Calculations on tetragonal GaSb4F13 [I-4, #82] with DFT (r2SCAN) yield an atomic volume of 16.1 Å³/atom.